First-principles data

Ca3Si9B36C [R3m, rhombohedral], neutral carbon vacancy (V_C), C-rich growth conditions by DFT (r2SCAN) → ΔEf 4.54 eV
Zr5Sn3P [P6_3/mcm, hexagonal], neutral tin vacancy (V_Sn), Sn-rich growth conditions by DFT (r2SCAN) → ΔEf 3.81 eV